Simulation summary

A vacant B site (VB) in monoclinic B4C in Cm (2a site (0.69, 0, 0.81), most favorable growth conditions for the defect) was studied in r²SCAN with HSE06 band edges (remark: further charges may be stable), where its formation energy with Fermi level in mid gap equals 0.97 eV.